When the point defect V_Zr^0 in InOY2Zr (P4/mmm, no. 123) (supercell of 30 atoms) is calculated with optB88-vdW, the DOS within ~0.4 eV of EF is 0.684 states/eV per atom.

We ran HSE on the (001) surface of Mg2Au3Ag4 (C2/m) (8.1 Å film) and found that its WF is 4.56 eV.

When the (100) surface of Cd2MgSSe2 (Cmc2_1, no. 36) (12.6 Å thick film) is calculated with HSE, the EA is 3.92 eV.

When Ga substituting for Ge (next to 2 Ge and 6 Sc) in ScGe2 (Cmcm) (1 in 36) is calculated with AM05, the DOS within ~0.4 eV of EF is 0.437 states/eV per atom.

We ran HSE12s on the (110) surface of barium pyrovanadate (C2/m, no. 12) (18.5 Å thick film) (remark: doubtful: it includes the strain energy of another functional's geometry) and found that its surface formation energy is 0.44 J/m2.

We ran HSE on P substituting for S (site 3 of 3) in CsAgTeS3 (P21/c) (1 in 12) and found that its calculated maximum gap around the Fermi energy is 1.247 eV, its calculated HOMO-LUMO energy gap ΔEHL is 0.981 eV, its total spin moment ms of the cell is 1 Bohr magnetons and its highest spin magnetic moment among all atomic sites is 0.288 Bohr magnetons. In experiments on undoped CsAgTeS3 (β-KAgTeS3 type), the band gap is 2.4 eV.

When the (001) surface of LaPdSn2 (Cmcm, no. 63) (6.9 Å thick film) is calculated with r²SCAN, the DOS within ~0.2 eV of EF is 0.834 states/eV per atom.

We ran HSE on the point defect V_Fe^0 (next to 6 Fe and 2 Ni) in Co2Fe5Ni (Pm, no. 6) (supercell of 32 atoms) and found that its DOS within ~0.4 eV of EF is 0.338 states/eV per atom, its spin polarization ratio near the Fermi energy is -34.60 %, its total spin moment ms of the cell is 74.36 Bohr magnetons and its highest spin magnetic moment among all atomic sites is 3.182 Bohr magnetons.